| Crystal | Symmetry | Functional | Result |
|---|---|---|---|
| AgAlNCl | R3m | GGA-PBE | electronic density of states near the Fermi level (within about 0.2 eV) 0.438 states/eV per atom |
| SiIn | Pm3̄m | r²SCAN | electronic density of states near the Fermi level (within about 0.2 eV) 0.490 states/eV per atom; Fermi-surface average of v_F 13.56 10⁵ m/s |